Computed values

Calculations on monoclinic PtTaTe<sub>4</sub> in P2/m, monoclinic with PBE+D3(BJ) yield an average Ta-site bond length (6 nearest neighbors) of 2.783 Å.

With PBEsol, we obtain for TiHf2TaO8 in P2 an average Ta-site bond length (6 nearest neighbors) of 1.995 Å.

With PBE, we obtain for monoclinic Ta<sub>5</sub>WN<sub>6</sub> in C2/m, monoclinic an average Ta-site bond length (6 nearest neighbors) of 2.236 Å.

Calculations on TaVO4 in P2/m with PBE (remark: not the ground state) yield an average Ta-site bond length (6 nearest neighbors) of 2.001 Å.

With r2SCAN, we obtain for HfTaC2 in Cm an average Ta-site bond length (6 nearest neighbors) of 2.260 Å.

With PBE, we obtain for monoclinic TaBiSe<sub>4</sub> in Cm, monoclinic an average Ta-site bond length (6 nearest neighbors) of 2.624 Å.